Calculations on Ge₂SnMgO₄ (P4mm) with rVV10 yield a lattice constant a of 3.817 angstrom, a cell parameter along the c axis of 8.856 angstrom, a theoretical density of 4.535 g/cm³, a nearest-neighbor distance averaged over all atoms of 2.089 angstrom, a minimum first-shell distance around Ge of 2.124 angstrom and a longest Ge bond length in the first coordination shell of 2.141 angstrom.
Calculations on LaLiTi₂O₆ (P4/mmm) with MACE-MPA-0 (machine-learned potential) yield a Hill shear modulus of 87.00 GPa, a modulus of elasticity (Hill average) of 226.5 GPa, an elastic stiffness constant C11 of 331.4 GPa, an elastic stiffness constant C12 of 101.3 GPa, an elastic stiffness constant C13 of 133.2 GPa and an elastic stiffness constant C33 of 314.5 GPa.